DFT results

diamond cubic Si (Fd-3m), Au on Si's site next to interstitial F, charge 0, spin 1, about Cs symmetry, nucleus: Si with 4 Si at 2.36 Å, 3.71 Å from the atom with the most spin, mean of 4 alike
functional: DD-PBE0 on HSE06 geometries
remark: the ground state is unsure; the isotropic part lacks core polarization
²⁹Si isotropic hyperfine coupling constant: -8.01 MHz
silicon-29 dipolar hyperfine coupling constant (A∥ − A_iso)/2: -1.39 MHz